Simulation summary

PBEsol on rescaled r²SCAN geometries gives brittle cleavage on a (111) plane containing an interstitial helium layer in Rh (space group Fm-3m) (He areal density 4.0 nm⁻², i.e. 1 per 4 in-plane primitive cells, uncharged cell, interlayer spacing 2.19 Å at the cut) (remark: not checked against measurements; may be of another magnetic state) a relaxed ΔW_sep per He atom (bulk-to-surface E_seg, negative if embrittling) of -5.09 eV, a change in relaxed work of separation ΔW_sep/W_sep,0 relative to the pure crystal of -67.2 % and a relaxed W_sep (total for the two surfaces) of 1.611 J/m^2.